At the DFT (LDA) level, Ta2NbWO8 (space group No. 47) (remark: doubtful: the cell and its end members may not have kept one structure) shows a mixing enthalpy with respect to Pmmm TaNbO4 and Pmmm TaWO4 of 5.897 meV atom⁻¹.